Computed values

crystal  space group  system  method  electron affinity [eV]  observed
brookite titanium dioxide  -  (010)-oriented surface, 9.2 Å thick film  DFT-PBEsol  5.3  TiO2 (rutile, P42/mnm): electron affinity = 4 eV (single crystal, vacuum-reduced n-type, derived using Au work function 4.9 eV, Au Schottky barrier height)
ZnGeN2  P3m1  (11-20) surface, 8.0 Å film  DFT-PBE  5.1  -